When NbOI2-structured monolayer NbOBr2 (at +4% strain along the metal-oxygen chain axis with the other axis held, in a form with no polar shift, on the polar form's lattice) is calculated with r²SCAN+rVV10 (remark: not checked against measurements), the energy relative to the polar form is 351.44 meV per 8-atom cell.
When the gas-phase reaction GeMe3(NSi2H6) → GeMe3 + NSi2H6 (NSi2H6: disilylamido) is calculated with PBE0-D3(BJ) (remark: not checked against measurements), the bond dissociation enthalpy at 298 K is 394.1 kJ/mol and the reaction entropy at 298 K and 1 bar is 195 J/(mol K).